Computed values

Compound  Space group  Case  Functional  Remark  Result
Au4Ag3Sn2  C2/m  (100) surface, 8.7 Å film  PBEsol  -  mean nearest-neighbour (NN) spacing 2.770 Å; slab thickness d between the centres of the outermost atoms 7.189 Å; smallest interatomic separation 2.723 Å
Heusler TiCo$_{2}$Al  Fm$\bar{3}$m, no. 225  point defect Re$_\text{Ti}$, 1/8 substitution  r2SCAN  -  substitutional energy 1.26 eV
KTl$_{2}$AgH$_{4}$  Imm2, no. 44  -  HSE06  -  cell volume per atom 19.8 Å3/atom
Al$_{4}$NP$_{2}$As  Pmm2, no. 25  point defect V$_\text{N}^{×}$, 32-atom cell, chemical potentials of the pure elements  PBEsol  -  E$_{form}$ 3.23 eV
USbTe  P4/nmm, no. 129  (100) surface, film thickness 6.4 Å  MACE-MPA-0 (machine-learned potential)  -  E$_{surf}$ 0.85 J m-2
Sr$_{3}$SeTe$_{2}$  P$\bar{3}$m1, no. 164  point defect V$_\text{Sr}^{×}$ (next to 3 Se and 3 Te), 24-atom cell, chemical potentials of the pure elements  r²SCAN+rVV10  -  E$_{form}$ 6.82 eV
Y$_{2}$PbTe$_{4}$  C2/m, no. 12  (001) surface, film thickness 20.4 Å  HSE12+SOC  -  ionization potential 5.93 eV
LaCoC$_{2}$  Cc, no. 9  (010) surface, film thickness 5.4 Å  PBEsol  -  ionization potential 2.98 eV
ScAsTe  -  slab model of the (010) surface, thickness ≈ 8 Å, indices referred to the ordered cell, Sb substituted for the outermost As  HSE06  doubtful: this k-mesh is coarse for a metal  workfunction 4.46 eV
dicesium hexachloroplutonate  P$\bar{3}$m1, no. 164  point defect S$_\text{Cl}$, 1/18 substitution  r2SCAN  doubtful: the cells may be in different spin or electronic states, so their differences needn't come from the stated change  calculated widest band gap in the vicinity of the Fermi level 0.998 eV; calculated occupied-unoccupied gap 0.998 eV
Sr2PtCuAl4  Pm  -  PBEsol  -  average DOS within approximately ±0.4 eV of the Fermi level 0.441 states/eV per atom
SrTaIr  P4/nmm, no. 129  -  PET-MAD-S 1.6 (machine-learned potential)  -  cell volume per atom 25.6 Å3/atom